Ga2O3, Si migration by the interstitial mechanism, β-phase, charge +4 by r²SCAN (remark: In r2SCAN a form with the displaced host atom further from the guest, or the host further rearranged, lies up to 0.2 eV below the lowest compact form; this method missed its lab check) -> [0 0 1] migration barrier 1.32 eV
HfO2 (P21/c), S migration by the interstitial mechanism, monoclinic, charge +2 by r²SCAN -> ΔE_m for migration in the (1 0 0) plane 2.49 eV, upper limit of the migration energy for three-dimensional diffusion 3.15 eV
monoclinic LaMg9Rh3 (No. 12), Mg interstitial migration, path: the easiest by r2SCAN on a learned potential's paths -> activation energy for migration 0.13 eV
GeSi, Be interstitial migration, ordered zinc-blende, doubly positive by HSE -> E_m (3D) 0.06 eV
LaAlO3, O migration by the vacancy mechanism, rhombohedral, charge +2 by CCSD(T) embedded in RPA+ (remark: not checked against measurements) -> E_m (shortest jump, 2.68 Å) 0.73 eV
hexagonal beryllia (No. 186), H interstitial migration, wurtzite, singly negative by r²SCAN -> ΔE_m for migration in the (0 0 1) plane 1.37 eV, upper limit of the migration energy for three-dimensional diffusion 1.69 eV
BAs, N migration by the interstitial mechanism, zinc-blende, charge +1 by r²SCAN (remark: this method missed its lab check) -> E_m (3D) 1.45 eV
gold, v(Au)-mediated Nb(Au) diffusion by r²SCAN -> E_m (3D) 1.43 eV, highest saddle-point energy for solute jumps 1.43 eV, diffusion activation energy 1.79 eV, monovacancy formation energy 0.46 eV, dopant–vacancy binding energy (positive for a bound pair) 0.10 eV
hafnium orthosilicate, Ti interstitial migration, zircon-type, doubly positive, unpaired electrons: 2 by r²SCAN (remark: this method missed its lab check) -> [0 0 1] migration barrier 0.29 eV
rhombohedral lithium tantalate (No. 161), Si interstitial migration, rhombohedral, doubly positive by r²SCAN -> E_m (3D) 2.81 eV
gallium(III) phosphide, Au interstitial migration, singly positive by HSE -> E_m (3D) 0.37 eV
weberite-type Gd3NbO7 (No. 20), vacancy-mediated Gd self-diffusion, ion charge: 3, path: the easiest by HSE06 on a learned potential's paths -> activation energy for migration 2.24 eV